Q: What does r²SCAN+U, Reuss's bound at 300 K give for YMoO3 [Pnma]?
A: The B_Reuss at 300 K at the r2SCAN+U level is 174.6 GPa.

Q: What does r²SCAN+U, Reuss's bound at 300 K give for hexagonal FeInO₃ [#194]?
A: The B_Reuss at 300 K at the r2SCAN+U level is 180.9 GPa.

Task: estimate the r²SCAN+U, Reuss's bound at 300 K result for NiTiF6 [R-3].
Answer: B_Reuss at 300 K at the r2SCAN+U level 14.4 GPa

Task: estimate the r²SCAN+U, Reuss's bound at 300 K result for FeOF [#84].
Answer: B_Reuss at 300 K at the r2SCAN+U level 136.7 GPa

Task: estimate the r²SCAN+U, Reuss's bound at 300 K result for CaCu₃O₄ (calcium copper oxide) [#223].
Answer: B_Reuss at 300 K at the r2SCAN+U level 158.6 GPa

Q: What does r²SCAN+U, Reuss's bound at 300 K give for Cr2MoO6 [P42/mnm]?
A: The B_Reuss at 300 K at the r2SCAN+U level is 218.1 GPa.

Task: estimate the r²SCAN+U, Reuss's bound at 300 K result for MgGaTi(PO₄)₃ [#161].
Answer: B_Reuss at 300 K at the r2SCAN+U level 137.6 GPa

Task: estimate the r²SCAN+U, Reuss's bound at 300 K result for ilmenite NaBiO₃ [#148].
Answer: B_Reuss at 300 K at the r2SCAN+U level 54.3 GPa

Q: What does r²SCAN+U, Reuss's bound at 300 K give for perovskite CaCrO₃?
A: The B_Reuss at 300 K at the r2SCAN+U level is 184.6 GPa.
Experimentally, it has a bulk modulus of 189 GPa (perovskite, 298 K, high-pressure x-ray diffraction).

Task: estimate the r²SCAN+U, Reuss's bound at 300 K result for NiMnF6 [R-3].
Answer: B_Reuss at 300 K at the r2SCAN+U level 30.4 GPa

Q: What does r²SCAN+U, Reuss's bound at 300 K give for BaMn₂O₄ (barium manganese oxide) [#60]?
A: The B_Reuss at 300 K at the r2SCAN+U level is 82.5 GPa.

Q: What does r²SCAN+U, Reuss's bound at 300 K give for Ni₂Mn₃O₈ (nickel manganese oxide) [#12]?
A: The B_Reuss at 300 K at the r2SCAN+U level is 141.8 GPa.

Task: estimate the r²SCAN+U, Reuss's bound at 300 K result for murdochite-type Ni₆MnO₈.
Answer: B_Reuss at 300 K at the r2SCAN+U level 176.6 GPa

Task: estimate the r²SCAN+U, Reuss's bound at 300 K result for SrCu₃O₄ (strontium copper oxide) [#223].
Answer: B_Reuss at 300 K at the r2SCAN+U level 146.1 GPa